Computed values

formula  symmetry  method  result
AlPS2Se2  P1  GW (G₀W₀@r²SCAN)  calculated energy gap 2.95 eV
SrAuGa6  P4/mmm  GGA-PBEsol  E_f -0.38 eV atom⁻¹